Task: estimate the HSE06+D3 result for bismuth(III) telluride [No. 160].
Answer: theoretical E_gap 0.51 eV
As measured, Bi2Te3 (R-3m) has a band gap of 0.15 eV (300 K).

Q: What does r²SCAN give for Cs6KAgO2 [P-6m2]?
A: The ε∞ is 9.30, the lowest optical phonon frequency is -8 cm-1 and the maximum zone-center phonon frequency with LO-TO splitting is 286 cm-1.

Q: What does r²SCAN give for Pt2HfGa [No. 139]?
A: The mean atomic volume is 16.6 Å³/atom.

Q: What does rev-vdW-DF2 give for lead palladium oxide [No. 74]?
A: The total magnetic moment per atom is 0.00 μB/atom.

Task: estimate the optB86b-vdW result for BaPtP [No. 187].
Answer: crystal density 8.39 g/cm^3, signed distance to the hull of all other phases (positive above) 68 meV/atom and density of states at the Fermi energy 0.52 per eV per atom

Q: What does PBEsol give for ScZr2Ga2 [No. 127]?
A: The total magnetic moment per atom is 0.00 μB/atom.

Task: estimate the PBEsol result for LiSr2Pd2 [No. 71].
Answer: electron-phonon resistivity at 300 K along the direction of highest conductivity 7.51 μΩ·cm, resistivity anisotropy ρ_max/ρ_min 1.96, phonon contribution to the electrical resistivity at 77 K (Ziman formula) 2.22 μΩ·cm, temperature coefficient of resistivity (TCR) due to electron-phonon scattering at 300 K 0.351 % per K, Drude scattering time τ at 300 K 24.1 fs and plasma frequency (PBEsol) 4.29 eV

Task: estimate the r²SCAN result for IrCuSnSb [No. 156].
Answer: bulk modulus K 114 GPa

Q: What does a learned potential, harmonic, on a structure that the potential relaxed and DFT didn't give for NaLi3Zr2F12 [No. 142] (element: Na)?
A: The lowest Γ-point optical phonon frequency from a machine-learned potential (negative if imaginary) is 34 cm-1, the maximum phonon frequency at Γ from a machine-learned interatomic potential (no NAC) is 651 cm-1, the lowest phonon frequency at cell-doubling wavevectors from a machine-learning potential (negative if imaginary) is 27 cm-1, the frequency of the most unstable phonon mode with a machine-learned interatomic potential (negative, or 0 if all modes are stable) is 0 cm-1, the maximum phonon frequency (machine-learning potential) is 653 cm-1 and the average vibrational frequency calculated with a machine-learned force field is 293 cm-1.

Q: What does r²SCAN give for aluminium arsenate [No. 109] (remark: without LO-TO splitting)?
A: The highest phonon wavenumber at q = 0 (without LO–TO splitting) is 869 cm-1.

Task: estimate the r²SCAN result for BaTaNF4 [P4].
Answer: total magnetic moment per atom 0.00 μB/atom

Task: estimate the r²SCAN result for Cd5Se4I2 [No. 6].
Answer: effective mass of electrons 0.17 m0

Q: What does r²SCAN give for SrNi2Ga5 [No. 71]?
A: The formation enthalpy is -0.46 eV atom⁻¹.

Task: estimate the r2SCAN+rVV10 result for HfS2 [Pa-3].
Answer: mean atomic volume 20.4 Å³/atom

Q: What does r²SCAN give for SrPd2Al2 [No. 139]?
A: The mean atomic volume is 20.6 Å³/atom.

Q: What does r2SCAN+rVV10 give for NaTaSe2 [No. 194]?
A: The crystal density is 7.56 g/cm^3, the signed distance to the hull of all other phases (positive above) is 15 meV/atom and the cohesive energy per atom is 4.81 eV atom⁻¹.